Simulation summary

r²SCAN+rVV10//rev-vdW-DF2 gives the reaction acac* + HI* → Hacac* + I* on Mo(110) (Hacac: acetylacetone (enol), acac: acetylacetonate) (remark: not checked against measurements) a ΔE_rxn (species adsorbed separately) of -1.38 eV.